DFT results

With GGA-PBEsol, we obtain for Cs₂TiCl₄IBr [#107] a formation enthalpy of -1.8 eV atom⁻¹.